First-principles data

Task: estimate the r2SCAN meta-GGA result for Hᵢ–Be_Ga in CuAu-I ordered GaInAs₂ (P4̄m2) (In and Ga in alternate (001) planes (the real alloy is mostly random), charge 0, Cs symmetry, atom: the defect's H, with 1 As and 1 Be as neighbours) (remark: the cell may be too small).
Answer: largest principal self-force constant with all other atoms frozen 15.2 eV/Å², self-force constant along the middle principal axis with the rest of the lattice frozen 0.89 eV/Å², smallest eigenvalue of the on-site force-constant matrix with all other atoms held fixed 0.63 eV/Å² and harmonic zero-point energy difference (H minus D) 53 meV

Q: What does DD-r2SCAN give for Au_Hf in ZrHfO₄ (Pc) (total magnetic moment 0 μB for q = -1 and 1 μB for q = -2) (remark: the host also self-traps holes; such barriers missed their lab check, and real ones can be far lower)?
A: The Eb,p (classical, CC diagram, q = -2 before capture) is 1.00 eV and the Marcus activation energy for hole capture by the defect in charge state -2 is 0.68 eV.

Task: estimate the r2SCAN-D4/SMD//B3LYP-D4 with 12 explicit outer waters result for [Cr(H₂O)₆]3+ + Br- = [CrBr(H₂O)₅]2+ + H₂O (aqueous) (remark: the same calculation in ωB97M-V/SMD missed its lab check; the method's mean absolute error on like measurements is 2.9 log units).
Answer: log10 of the stability constant at 25 °C -3.0

Q: What does HSE06 hybrid DFT give for Fᵢ–F_O in monoclinic ZrO₂ (P2₁/c) (charge -1, spin 1/2, on the O site with 3 Zr at a mean 2.09 Å, about C1 symmetry, nucleus: Zr with 6 O at 2.03 to 2.30 Å and 1 F at 2.34 Å, 3.42 Å from the atom with the most spin)?
A: The Voronoi spin population of the atom is 0.029 electrons, the PAW-sphere s spin population of the atom is 0.002 electrons and the atomic d spin population ρd (PAW sphere) is 0.022 electrons.

Q: What does rev-vdW-DF2 on r2SCAN+rVV10 geometries give for Cd single atom + V_Se(top) in free-standing GaSe monolayer (remark: not checked against measurements)?
A: The out-of-plane diffusion barrier across the sheet from the top side, from the landing site is 1.54 eV and the Eb(bottom→top) through the sheet, referenced to the landing site is 1.42 eV.

Task: estimate the DFT (PBEsol) result for the band of the Si-O stretch of OH bonded to Hf and Si (one mode per cell) at the reacting site after the step Hf-O-H* + ZrCl4 → Hf-O-ZrCl3* + HCl (earlier: HfCl4 binds at O-H and loses Cl as HCl, then H2O replaces the grafted group's Cl with OH, releasing HCl (three times)) on α-cristobalite SiO2(101) with 4.9 single silanols per nm² (1.6 nm² cell) (remark: not checked against measurements; the product may have lower forms; less sure, as it couples to atoms that were held; rough, from few k-points).
Answer: IR intensity per cell summed over both in-plane directions 270 km/mol

Task: estimate the HSE06 hybrid DFT result for Ti_Hf in o-HfO₂ (Pca2₁) (charge -2, spin 1, about C1 symmetry, nucleus: Hf with 7 O at 2.06 to 2.28 Å, 3.51 Å from the atom with the most spin) (remark: hardly checked against measurements for such a metal; the electron may be partly the host's own; the isotropic part lacks core polarization).
Answer: ¹⁷⁷Hf principal hyperfine coupling constant (smallest in magnitude) 2.57 MHz, intermediate-magnitude principal value of the ¹⁷⁷Hf hyperfine tensor 2.77 MHz and hafnium-177 hyperfine interaction tensor eigenvalue farthest from zero 3.06 MHz

Task: estimate the PBEsol on HSE06 geometries result for Cu_Y in cubic Y₂O₃ (Ia3̄) (charge 0, spin 1, on the Y site with 6 O at a mean 2.28 Å, about S6 symmetry, nucleus: Y with 6 O at 2.24 to 2.33 Å, 3.97 Å from the atom with the most spin, mean of 6 alike).
Answer: Voronoi spin population of the atom 0.004 electrons

Task: estimate the r2SCAN meta-GGA result for O_N–B_Ga in wurtzite GaN (charge +1, Cs symmetry, local vibrational mode: the 7th highest of 10, in a phonon gap) (remark: its lab check passed, but had no case like this).
Answer: harmonic vibrational frequency 434 cm⁻¹ and harmonic vibrational frequency with the defect's ¹¹B replaced by ¹⁰B 438 cm⁻¹

Task: estimate the PBEsol ΔSCF on HSE06 geometries result for an O atom (bonded to 3 Hf at 2.03 to 2.14 Å; 2.8 Å from the defect's centre; 7.2 Å into the amorphous HfO2 from the interface) at an O vacancy (charge 0; 6.6 Å into the amorphous HfO2 from the interface) in a stack of HfO2 on Si(001) (remark: atoms' shifts narrowly missed their lab check; one small model of the interface).
Answer: O 1s core-level shift relative to the same atom in the defect-free structure -0.07 eV, initial-state O 1s binding energy shift relative to the same atom in the defect-free structure 0.05 eV and final-state component of the O 1s CLS vs. the same atom in the defect-free cell -0.12 eV

Task: estimate the ωB97M-V//ωB97X-D3(BJ) result for the gas-phase dissociation GaH2(NMe2)⁺ → GaH2 + NMe2⁺ (rearranged) (remark: not checked against measurements).
Answer: energy change on dissociation at 0 K 1.29 eV

Task: estimate the HSE06 hybrid DFT result for (Na, In)-codoped w-ZnO with Na on 25% and In on 25% of cation sites (zero external stress, random alloy modelled by one Zn₂₄Na₁₂In₁₂O₄₈ SQS, no domain walls) (remark: not checked against measurements; functionals disagree widely).
Answer: piezoelectric constant e33 1.77 C/m2